First-principles data

* Cu diffusion along the Σ13 (510)[001] symmetric tilt grain boundary in fcc Al: DFT (PBEsol) (remark: the same calculation in r2SCAN missed its lab check) ΔE for moving the solute from its most stable bulk Al site to the segregation site (negative = downhill) -0.58 eV